Computed values

Task: estimate the HSE06 result for Al-site Mg complexed with H at an interstitial site in AlN (charge -1, spin 1/2, about Cs symmetry, nucleus: Al with 4 N at 1.87 to 1.92 Å and 1 H at 1.97 Å, 1.97 Å from the atom with the most spin, mean of 2 alike) (remark: this charge is never the stable one).
Answer: ²⁷Al quadrupolar coupling constant -1.72 MHz, η 0.43, ∫(ρ↑ − ρ↓) dV over the atom's Voronoi cell 0.004 electrons, net s-electron spin within the atom's projector augmented-wave sphere -0.002 electrons, site-projected net spin of p character (PAW sphere) -0.003 electrons and atomic d spin population ρd (PAW sphere) 0.007 electrons

Q: What does r2SCAN on HSE06 geometries give for Mg on Al's site next to N on O's site in alpha-Al2O3 (space group R-3c) (charge 0, spin 1, about C1 symmetry, nucleus: Al with 5 O at 1.84 to 1.97 Å and 1 N at 1.91 Å, 1.91 Å from the atom with the most spin)?
A: The ²⁷Al quadrupolar coupling constant is -4.30 MHz and the ∫(ρ↑ − ρ↓) dV over the atom's Voronoi cell is -0.007 electrons.